First-principles data

Q: What does r2SCAN give for Mn4NiIrAl2 (space group P-4m2)?
A: The mean interband ε″ (800–2500 nm) is 24.

Q: What does r2SCAN give for Sr2ZnGeSi2 (space group P63/mmc)?
A: The mean interband ε″ (800–2500 nm) is 15.

Task: estimate the r2SCAN result for orthorhombic Y2Sc3Pd4Si6 (space group Immm).
Answer: mean interband ε″ (800–2500 nm) 24

Q: What does r2SCAN give for Zr4InC2Te (space group P-6m2)?
A: The mean interband ε″ (800–2500 nm) is 33.

Q: What does r2SCAN give for orthorhombic Hf3ZrCo (space group Cmmm)?
A: The mean interband ε″ (800–2500 nm) is 41.

Task: estimate the r2SCAN result for monoclinic Ca3Pt2P4 (space group C2/m).
Answer: mean interband ε″ (800–2500 nm) 8.8

Q: What does r2SCAN+rVV10 give for Nb2PtTe6 (space group C2/m)?
A: The mean interband ε″ (800–2500 nm) is 11.

Task: estimate the r2SCAN result for hexagonal Ba4Ga5 (space group P6_3/mmc).
Answer: mean interband ε″ (800–2500 nm) 28